First-principles data

Formula; Symmetry; Theory; Largest on-site spin moment (sphere-integrated) [Bohr magnetons]
orthorhombic AlNiPd2; No. 69; r2SCAN; 0.53